We ran PBEsol on a (110) slab of HfCrFeAl (space group F-43m) (8.6 Å film) and found that its E<sub>vac</sub> − E<sub>F</sub> is 4.38 eV.
When a neutral Ga antisite on the Sc site (Ga<sub>Sc</sub>) in ScHfCuGa (space group F-43m) (32-atom cell, from the pure elements) is calculated with r²SCAN+D3(BJ)-ATM (remark: doubtful: it includes the strain energy of another functional's geometry), the formation energy E<sub>f</sub> is 1.06 eV.